CoCu7 in P2/m
functional: GGA-PBEsol
V/N: 11.2 Å³ per atom

Ag2SnCl6 in R-3, -1% biaxial strain in the (0001) plane
functional: rev-vdW-DF2
V/N: 23.9 Å³ per atom

Nb3CrAl2C2 in P3m1
functional: HSE
V/N: 13.5 Å³ per atom

Fe6InGe in P4/mmm
functional: r²SCAN
V/N: 13.0 Å³ per atom

Fe6PdPt3Ni4 in P1
functional: r²SCAN
V/N: 12.7 Å³ per atom

As2S3O2 in C2/c
functional: rev-vdW-DF2
V/N: 19.1 Å³ per atom

NNbZr in #129
functional: HSE
V/N: 14.3 Å³ per atom

Cu3La3Sb4 in #220, +1.5% biaxial strain parallel to (110)
functional: r²SCAN
V/N: 24.7 Å³ per atom

Cu4Al in P213, -2% biaxial strain in the (110) plane
functional: PET-OMAD-S (machine-learned potential)
V/N: 11.8 Å³ per atom

As2In4NP in #156, at 2 GPa
functional: GFN1-xTB (tight binding)
V/N: 23.8 Å³ per atom

AgCu2In5 in Cm, -0.8% biaxial strain in the (001) plane
functional: HSE12
V/N: 20.6 Å³ per atom

MgCN2 in R-3m, -0.5% biaxial strain in the (11-20) plane
functional: r²SCAN
V/N: 10.8 Å³ per atom

O9Pb3Ti2Zr in #123
functional: r²SCAN
V/N: 13.0 Å³ per atom

Al4As5BiIn2 in #156, -2.25% biaxial strain parallel to (0001)
functional: GGA-PBEsol
V/N: 25.1 Å³ per atom

CoGdPbSi2 in #5
functional: GGA-PBEsol
V/N: 18.6 Å³ per atom

Cl6HfRu in #162
functional: r²SCAN+rVV10
V/N: 24.0 Å³ per atom

Cu3Se4Tl2 in #69
functional: GGA-PBEsol
V/N: 21.6 Å³ per atom

Mo6NbTa5 in #71, -4.5% biaxial strain parallel to (100)
functional: MACE-MPA-0 (machine-learned potential)
V/N: 16.2 Å³ per atom

FeIrNi6 in P4/mmm
functional: LDA
V/N: 10.7 Å³ per atom

Co9Fe2Pd in #156
functional: GGA-PBEsol
V/N: 10.9 Å³ per atom

AgCl6RhTl2 in #225
functional: GGA-PBEsol
V/N: 23.7 Å³ per atom

Hg3S4Zn in #215, P-42m ordered phase
functional: PET-OMat-S (machine-learned potential)
V/N: 25.1 Å³ per atom

Nb2V3 in #166
functional: GGA-PBEsol
V/N: 14.8 Å³ per atom

ZrMnIr in Imma
functional: PET-OMat-S (machine-learned potential)
V/N: 15.9 Å³ per atom